a Si dangling bond (backed by three C) with added H near the interface of SiO2 on 4H-SiC(11-20), 0.8 Å into the 4H-SiC from interface 1 / HISS (remark: one site in one model; a lower structure may be missing; the same calculation in HSE06 missed its lab check) / (+1/0) charge transition level above the VBM of 4H-SiC: 0.04 eV
a Si dangling bond (backed by three C) near the interface of Al2O3 on 4H-SiC(0001), 0.9 Å into the 4H-SiC from interface 1, the Si face, (0001), of 4H-SiC against Al2O3 / HISS (remark: one site in one model; the same calculation in HSE06 failed its lab check) / (+1/0) charge transition level above the VBM of 4H-SiC: 1.97 eV / (0/-1) charge transition level above the VBM of 4H-SiC: 3.04 eV